1. a-HfF4, ligand transfer F* + Zn(C2H5)2 → C2H5* + ZnF(C2H5), which hands C2H5 to a top Hf atom (originally bonded to 6 F), 1.39 nm² surface cell: r2SCAN+rVV10 (remark: one site of one small amorphous model) Bader charge of the reacting F atom at the transition state -0.74 e, Bader charge of the reacting Hf atom at the transition state 2.79 e, Bader charge of the reacting Zn atom at the transition state 1.02 e, Bader charge of the reacting C atom at the transition state -0.50 e